Calculated properties

Pd₁₂RhCo₂ in C2/m; r²SCAN; average volume per atom 14.4 A^3/atom
ZnCoIrZr in F4̄3m; GGA-PBEsol; average volume per atom 14.4 A^3/atom